Computed values

According to ωB97M-V/SMD//B3LYP-D4 with 12 explicit outer waters and a learned potential's vibrations, the aqueous conversion of [Ce(HO2)2(OH)(H2O)3] (capped trigonal prismatic, doublet, ligand bound by 2 O and 1 OH, protonated at O and coordinated O) to [Ce(HO2)2(OH)(H2O)2] (pentagonal bipyramidal, doublet, ligand bound by 2 O and 2 OH, protonated at coordinated O ×2) (balanced by liquid water; ligand, in any protonation state: peroxide) (remark: not checked against measurements; unsure by about 10 kJ/mol) has a standard Gibbs energy change at 25 °C of 25.0 kJ mol⁻¹.
At the HSE06+rVV10 on r2SCAN+rVV10 geometries level, single Cr atom on unsupported graphene with a six-carbon hole (one ring) functionalized with F, one per rim atom on all 6 rim atoms (remark: not checked against measurements; a trap on the path costs more to leave) shows an E_b for penetration through the sheet, from the landing site of 0.70 eV.
At the r2SCAN+rVV10 level, the S atom adsorbed on pristine Si(100) in the p(2×2) buckled-dimer reconstruction (coverage 0.85 per nm²) shows an adsorbate net charge from Bader analysis of -1.26 e, an adsorption-induced vacuum level shift of 0.05 eV and a size of the Hirshfeld-partitioned spin moment on the adsorbed species of 0.00 Bohr magnetons.
At the transition-state theory on HSE06-D3(BJ)//r2SCAN+rVV10 level, MoCl5 adsorbed on a full inhibitor layer of trichloro(propyl)silane (bound by Si(nPr)Cl3 + H* → SiC3H7Cl2* + HCl; 2.6 per nm²) on amorphous Si3N4 with 4.3 NH2 and 4.3 NH per nm² (1.16 nm² cell) (remark: not checked against measurements; its electronic state is in doubt; one patch of a glass that a learned potential made; the slab has a lower form; with estimated vibrations) shows an Arrhenius parameter E_a of molecular desorption at 400 °C of 0.56 eV, a log10(k_des/s⁻¹) for molecular desorption at 250 °C of 11.1, a log10(k_des/s⁻¹) for molecular desorption at 400 °C of 12.3 and a log10(k_des/s⁻¹) for molecular desorption at 550 °C of 13.1.
At the r2SCAN+rVV10//rev-vdW-DF2 level, the reaction SiCl(CH3)2* → SiClCH3* + CH3* on W(110) (remark: the same calculation in rev-vdW-DF2 missed its lab check; further bonds break past the saddle) shows a forward activation barrier from the adsorbed reactant of 0.55 eV.
At the rev-vdW-DF2//r2SCAN+rVV10 level, the reaction NH3(g) → NH2* + H* (dissociative adsorption) at the two atoms of one dimer (bare Ge and bare Ge) on clean Si(001) 2×1 (2.36 nm² cell) (remark: r2SCAN+rVV10 missed its lab check on barriers) shows a transition-state energy relative to the separated reactants of 0.27 eV and a backward reaction barrier of 1.03 eV.
At the ωB97M-V//ωB97X-D3(BJ) level, the dissociative attachment of a free electron to InF2Cl (gas phase, products InF2⁻ and Cl) (remark: not checked against measurements) shows a 0 K thermochemical threshold energy of 0.45 eV.
At the scalar-relativistic ωB97M-V level, a two-atom system of uncharged N and In in free space (lowest electronic state found, classical scattering by the repulsive part of the potential, by centre-of-mass energy) (remark: not checked against measurements) shows a MTCS at 100 eV of 2.79 Å², a MTCS at 300 eV of 1.63 Å², a MTCS at 1000 eV of 0.812 Å² and a MTCS at 3000 eV of 0.363 Å².
According to r2SCAN on r2SCAN+rVV10 geometries, an Al atom (bonded to 3 Cl, and to O of the surface) of intact adsorbed AlCl3 on a-Al2O3 functionalized with OH at 7.2 groups/nm² (coverage 0.90 per nm²) (remark: one small patch, and a learned potential made the glass; the surface is metastable, as it has a lower form; a bond of the surface opens) has a Q_Bader of Al (ground state) of 2.41 e, a Bader charge of Al with the core hole (hole charge included) of 2.66 e and an adsorbate Bader electron gain in the core-hole state (overstates charge transfer) of 0.16.
At the PBE0-D3(BJ)//ωB97X-D3(BJ) level, the gas-phase dissociative ionization e⁻ + GaMe2(iPr) → GaMe2⁺ + iPr + 2 e⁻ (remark: not checked against measurements) shows a 0 K thermochemical threshold energy of 8.58 eV.
According to ωB97M-V//PBE0-D3(BJ), the gas-phase reaction ZrCl4 + HF → ZrFCl3 + HCl (remark: not checked against measurements) has a ΔH_298K for the reaction of -26.0 kJ mol⁻¹, a Gibbs energy change on reaction at 298 K and 1 bar of -30 kJ mol⁻¹, a Gibbs energy change on reaction at 500 K and 1 bar of -34 kJ mol⁻¹ and a Gibbs energy change on reaction at 700 K and 1 bar of -38 kJ mol⁻¹.
According to ωB97M-V//r2SCAN+rVV10, the reaction [C11H19O2]* + Ru(EtCp)2 → EtCp* + [C11H19O2]Ru(EtCp)* (Ru(EtCp)2 = bis(ethylcyclopentadienyl)ruthenium) at a full inhibitor layer of 2,2,6,6-tetramethyl-3,5-heptanedione (enol) (bound by Hthd + OH* → C11H19O2* + H2O; 1.4 per nm²), less one molecule per cell, on amorphous SiO2 with 4.1 OH per 100 Å² of surface (1.45 nm² cell) (remark: not checked against measurements; from a constrained structure, not a true saddle; one patch of a glass that a learned potential made; the slab has a lower form) has a transition-state energy relative to the separated reactants of 5.40 eV and an E_TS − E_IS, with the adsorbed state as initial state (IS) of 6.50 eV.